{"formula": "CoPt3", "sg": "Pm-3m", "xc": "LDA+SOC", "near-Fermi-level density of states (DOS, window half-width ≈ 0.2 eV) [states/eV per atom]": 1.416, "maximum site-projected spin moment [Bohr magnetons]": 1.724, "maximum absolute m_orb over all atomic sites [Bohr magnetons]": 0.056, "experiment": "ordered moment = 1.64 μB (Cu3Au type, for Co, atomically ordered)"}
{"formula": "rhombohedral Ga₄In₃Sb₃As₄", "sg": "R3m, rhombohedral", "case": "under an applied pressure of 1.5 GPa", "xc": "GAM", "cell volume per atom [Å³ per atom]": 29.4}
{"formula": "Ti5In3", "sg": "Cmmm", "xc": "DFT (r2SCAN)", "near-Fermi-level density of states (DOS, window half-width ≈ 0.2 eV) [states/eV per atom]": 1.076}
{"formula": "trigonal Ga₂Mn₄GeC", "sg": "P3̄m1, trigonal", "xc": "rMS-RPBEl", "calculated band gap [eV]": 0.00}
{"formula": "tetragonal CoFe₂Mn", "sg": "I4/mmm, tetragonal", "xc": "SevenNet-l3i5 (machine-learned potential)", "lowest optical phonon frequency at Γ (imaginary shown as negative) [cm⁻¹]": 158.9}
{"formula": "Fe3B", "sg": "I-42m", "case": "-1.2% biaxial strain in the (100) plane", "xc": "hybrid DFT (HSE06)", "remark": "doubtful", "strain energy [meV/atom]": 2.070, "mean in-plane normal stress in the tension-positive convention [GPa]": -2.500}
{"formula": "rhombohedral CuAgCl₆", "sg": "R3̄, rhombohedral", "case": "under an applied pressure of 3 GPa", "xc": "GFN1-xTB (tight binding)", "calculated band gap [eV]": 0.00}
{"formula": "triclinic C₅₀H₄₈N₆Se₂", "sg": "P1̄, triclinic", "xc": "r2SCAN+D3(BJ)", "cell volume per atom [Å³ per atom]": 9.8}
{"formula": "orthorhombic Ru₃Ni₂Sc₆", "sg": "Immm, orthorhombic", "xc": "DFT (LDA)", "remark": "doubtful: it includes the strain energy of another functional's geometry", "formation enthalpy [eV/atom]": -0.49}
{"formula": "SnGeSSe3", "sg": "P3m1", "case": "+0.8% biaxial strain in the (0001) plane", "xc": "rev-vdW-DF2", "strain energy [meV/atom]": 1.000, "mean in-plane normal stress in the tension-positive convention [GPa]": 0.861}
{"formula": "tetragonal TlFe₅", "sg": "P4/mmm, tetragonal", "xc": "DFT (r2SCAN)", "remark": "doubtful: it includes the strain energy of another functional's geometry", "formation enthalpy [eV/atom]": 0.26}
{"formula": "monoclinic AlGa₇N₈", "sg": "Cm, monoclinic", "xc": "DFT (r2SCAN)", "hole effective mass (harmonic mean over directions) [m0]": 0.571}
{"formula": "trigonal Ni₃Co₄Ag", "sg": "P3m1, trigonal", "case": "(0001)-plane biaxial strain: -1.5%", "xc": "EAM (force field)", "cell volume per atom [Å³ per atom]": 11.7}
{"formula": "triclinic Ti₂VTaSe₈", "sg": "P1̄, triclinic", "case": "using the TaVSn₂Se₈ cell parameters", "xc": "r2SCAN+rVV10", "near-Fermi-level density of states (DOS, window half-width ≈ 0.4 eV) [states/eV per atom]": 0.353, "electron spin polarization in an energy window around EF [%]": 48.74, "maximum site-projected spin moment [Bohr magnetons]": 1.879}
{"formula": "tetragonal Ga₂ZnNi₉", "sg": "P4/mmm, tetragonal", "xc": "DFT-PBEsol", "near-Fermi-level density of states (DOS, window half-width ≈ 0.4 eV) [states/eV per atom]": 1.103, "electron spin polarization in an energy window around EF [%]": -30.07, "maximum site-projected spin moment [Bohr magnetons]": 0.395}
{"formula": "tetragonal Pt₂YGe₂", "sg": "I4/mmm, tetragonal", "xc": "hybrid DFT (HSE06)", "near-Fermi-level density of states (DOS, window half-width ≈ 0.4 eV) [states/eV per atom]": 0.414}
{"formula": "tetragonal FeHfBC", "sg": "P4/nmm, tetragonal", "case": "+4.5% equibiaxial strain in (001), other strain components zero", "xc": "DFT (LDA)", "remark": "not the ground state", "net spin moment [μB/atom]": 0.30}
{"formula": "tetragonal Ru₈W", "sg": "I4/mmm, tetragonal", "xc": "vdW-DF-C09", "near-Fermi-level density of states (DOS, window half-width ≈ 0.2 eV) [states/eV per atom]": 1.066}
{"formula": "orthorhombic Sc₄Sb₃Se", "sg": "Cmmm, orthorhombic", "case": "(001)-plane biaxial strain: -0.5%", "xc": "DFT-PBEsol", "cell volume per atom [Å³ per atom]": 23.2}
{"formula": "monoclinic Rb₄TeSSe₄", "sg": "Cm, monoclinic", "case": "(100)-plane biaxial strain: +0.8%", "xc": "DD-RSH-CAM", "calculated band gap [eV]": 2.31}
{"formula": "monoclinic Ga₂Li₂S₃Te", "sg": "C2, monoclinic", "xc": "SevenNet-0 (machine-learned potential)", "bulk modulus K [GPa]": 35}
{"formula": "LaLu2Co2B2O3", "sg": "I4/mmm", "xc": "WC", "near-Fermi-level density of states (DOS, window half-width ≈ 0.2 eV) [states/eV per atom]": 0.288}
{"formula": "Xe", "sg": "P63/mmc", "case": "at 4.5 GPa", "xc": "rVV10", "lowest optical phonon frequency at Γ (imaginary shown as negative) [cm⁻¹]": 45.46}
{"formula": "TaPt2S3Se3", "sg": "Cm", "case": "+1.2% biaxial strain in the (100) plane", "xc": "rev-vdW-DF2", "cell volume per atom [Å³ per atom]": 20.6}
{"formula": "monoclinic CdI₃", "sg": "C2, monoclinic", "case": "(100)-plane biaxial strain: +1.6%", "xc": "DD-r2SCANH", "onset energy of strong light absorption (abs. coeff. 10/μm) [eV]": 3.823, "R at 589 nm [%]": 12.81, "589 nm refractive index": 2.115, "k (589 nm)": 0.000, "193 nm refractive index": 1.802, "k (193 nm)": 0.853}
{"formula": "monoclinic Ni₅Ir", "sg": "C2/m, monoclinic", "case": "uniaxially strained by -0.8% along [001]", "xc": "PBEsol+DMFT", "calculated band gap [eV]": 0.00}
{"formula": "rhombohedral NbSeSH", "sg": "R3m, rhombohedral", "case": "uniaxially strained by -3% along [112̄0]", "xc": "DD-r2SCANH", "calculated band gap [eV]": 2.17}
{"formula": "cubic AcKCl₄", "sg": "Fd3̄m, cubic", "xc": "MACE-MPA-0 (machine-learned potential)", "polycrystalline shear wave velocity [km/s]": 1.835, "θD from elastic constants [K]": 191.3}
{"formula": "orthorhombic hafnium trisulfide", "sg": "Cmcm, orthorhombic", "xc": "HSE06+D3", "longest S–X distance (X = first-shell neighbor) [Å]": 2.693}
{"formula": "Pb2SnSiP4", "sg": "I-4", "xc": "hybrid DFT (HSE06)", "lowest optical phonon frequency at Γ (imaginary shown as negative) [cm⁻¹]": 33.84}
{"formula": "monoclinic Ag₃ScAs₂O₈", "sg": "C2/m, monoclinic", "case": "(100)-plane biaxial strain: +2.4%", "xc": "WC", "calculated minimum direct band gap [eV]": 1.218}
{"formula": "Rb2AgCuTe2", "sg": "P-6m2", "xc": "DFT (r2SCAN)", "formation enthalpy [eV/atom]": -0.71}